Computed values

orthorhombic CuSe2(001) on an orthorhombic CaTi2O4(010) substrate, coincidence cell 3 / r2SCAN+rVV10 / work of interfacial separation 2.34 J/m2 / shortest nearest-neighbour distance across the interface 2.39 angstrom / Φ(CuSe2) − Φ(CaTi2O4) 1.22 eV
cubic Ni(100)/tetragonal ZrO2(001) Schottky contact / r2SCAN+rVV10 with HSE06 band edges (remark: this method failed a lab check: a barrier's change between two metals on one substrate) / ΦBn 1.26 eV / ΦBp 4.43 eV; vs experimental value: Ni on ZrO2: Schottky barrier for electrons 3.2 eV (ALD film on (100) Si, internal photoemission); Ni on ZrO2 (cubic): Schottky barrier for holes 3.76 eV (single crystal, (001) face, yttria-stabilised, about 0.5 monolayer Al at interface, XPS)
C2/c Bi2Se3O10(11-1) on F-43m GaSb(110) / r2SCAN+rVV10 with HSE06 band edges / band offset VBM(Bi2Se3O10) − VBM(GaSb) -3.46 eV / band offset CBM(Bi2Se3O10) − CBM(GaSb) 0.619 eV
cubic PbTiO3(110)/orthorhombic SrY2O4(001) heterojunction / r2SCAN+rVV10 with HSE06 band edges / band offset VBM(PbTiO3) − VBM(SrY2O4) 1.00 eV / band offset CBM(PbTiO3) − CBM(SrY2O4) -1.59 eV
AlSb(110) contacted by Ta / r2SCAN / interface energy 0.889 J/m2
Os(0001) on TaN(001) (rock salt structure) / r2SCAN+rVV10 / vertical distance across the interface 2.26 angstrom
cubic HfO2(111)/hexagonal GaN(10-10) heterojunction / r2SCAN+rVV10 with HSE06 band edges / band offset VBM(HfO2) − VBM(GaN) -1.51 eV / band offset CBM(HfO2) − CBM(GaN) 0.720 eV; vs experimental value: the interface of GaN with HfO2: valence band offset 0.5 eV (GaN's edge is the higher, ALD HfO2, XPS), conduction band offset 2.5 eV (HfO2's edge is the higher, plasma oxidation of Hf, XPS)
cubic pyrochlore Bi2Ti2O7 / HSE06 with spin-orbit coupling / minimum direct gap minus fundamental gap from HSE06 with spin-orbit coupling 0.00 eV / SOC-induced band gap narrowing (HSE06) 0.52 eV
P63/mmc Ti(10-10) on I41/amd YPO4(100), fit 3 / r2SCAN+rVV10 / shortest nearest-neighbour distance across the interface 2.17 angstrom / interface dipole potential step ΔV 0.616 eV
a-Al0.9Si0.1O1.55 gate dielectric on GaN / r2SCAN with hybrid band edges (remark: a learned potential made the glass; this method failed a lab check: barrier for electrons) / band offset CBM(Al0.9Si0.1O1.55) − CBM(GaN) 2.67 eV
HfO2(010) [Pbca] on an orthorhombic Y3TaO7(010) substrate / r2SCAN+rVV10 / work of interfacial separation 1.72 J/m2 / shortest nearest-neighbour distance across the interface 1.96 angstrom / interface dipole potential step ΔV -0.0625 eV
cubic CaF2(111) on a cubic ThO2(111) substrate / r2SCAN+rVV10 / work of interfacial separation 1.64 J/m2 / shortest nearest-neighbour distance across the interface 2.37 angstrom / interface dipole potential step ΔV -0.00882 eV
SrS3 in Pmma, #51, carriers: holes / HSE06 with spin-orbit coupling where it matters, at 300 K / HSE06 hole DOS mass 0.66 m_e
BeTe(001) contacted by YSi / r2SCAN / interface energy -0.103 J/m2
P63/mmc Co(10-10) on Pnma Sr2Ge(001) / r2SCAN+rVV10 (remark: this method failed a lab check: work of separation) / work of interfacial separation 2.01 J/m2
hexagonal Re(0001)/tetragonal SrO2(001) Schottky contact / r2SCAN+rVV10 with HSE06 band edges (remark: this method failed a lab check: a barrier's change between two metals on one substrate) / ΦBn 3.89 eV / ΦBp 0.815 eV
cubic Ta(100) on an orthorhombic Sr3SiO(010) substrate / r2SCAN+rVV10 (remark: this method failed a lab check: work of separation) / work of interfacial separation 1.53 J/m2
AlAs1−xPx (x = 0.3125)–AlAs1−xPx (x = 0.4375) heterointerface on GaAs(110) / HSE06 + SOC / band offset CBM(AlAs0.5625P0.4375) − CBM(AlAs0.6875P0.3125) -0.0379 eV / band offset VBM(AlAs0.6875P0.3125) − VBM(AlAs0.5625P0.4375) 0.0442 eV / calculated band gap of AlAs0.6875P0.3125 1.98 eV / calculated band gap of AlAs0.5625P0.4375 1.99 eV
Cu3Au(111) on Na2O(111) (antifluorite structure) / r2SCAN+rVV10 (remark: this method failed a lab check: a work of adhesion's change between two substrates) / work of separation (WoS) 0.590 J/m2 / metal–substrate work of adhesion Wa (not exceeding 2σ_metal) 0.589 J/m2 / Young contact angle θY 130 deg
TeO2 on SnS2 / r2SCAN+rVV10 / interface binding energy 13.5 meV/Å^2 / d_interlayer 3.12 angstrom / potential step due to the interface dipole -0.0300 eV
Fm-3m NbN(100) on P-4m2 InGaAs2(100) [zincblende (110)] / r2SCAN+rVV10 with HSE06 band edges (remark: this method failed a lab check: a barrier's change between two metals on one substrate) / ΦBn 0.186 eV / ΦBp 0.373 eV
orthorhombic HfSi2(010)/rhombohedral Al2O3(11-23) Schottky contact / r2SCAN+rVV10 with HSE06 band edges (remark: this method failed a lab check: a barrier's change between two metals on one substrate) / ΦBn 3.53 eV / ΦBp 4.67 eV
Si1−xGex (x = 0.375)–Si heterointerface on Si(001) / HSE06 + SOC / band offset CBM(Si) − CBM(Si0.625Ge0.375) -0.125 eV / band offset VBM(Si0.625Ge0.375) − VBM(Si) 0.392 eV / calculated band gap of Si0.625Ge0.375 0.856 eV / calculated band gap of Si 1.12 eV
orthorhombic SiB3(010)/tetragonal Ba2CaWO6(112) heterojunction / r2SCAN+rVV10 with HSE06 band edges / band offset VBM(SiB3) − VBM(Ba2CaWO6) 2.06 eV / band offset CBM(SiB3) − CBM(Ba2CaWO6) 0.00604 eV